With ωB97X-D3(BJ), we obtain for the gas-phase abstraction Ti(CH3CH(CH3)O)4 + OH → Ti(CH3CH(CH3)O)3(CH3C(CH3)O) + H2O a Ti Hirshfeld charge (first product) of 0.59 e, a length of the newly formed O–H bond in the second product of 0.96 Å, a second-product Mayer bond order for the newly created O–H bond of 1.00 and an O Hirshfeld charge (product 2) of -0.33 e.